An inhibitor layer of CF3COOH (bound by CF3COOH → C2O2F3* + ½ H2) on clean Ru(0001) (lateral cell area 1.57 nm², 0.6 molecules per square nanometre) was studied in r2SCAN+rVV10, where its mean length of the O-Ru bonds to the surface equals 2.11 Å, its mean Bader charge of a molecule's largest adsorbed fragment equals -0.67 e and its change in the cell's dipole moment from the uninhibited surface (positive if its positive end points outward) equals -0.18 e Å.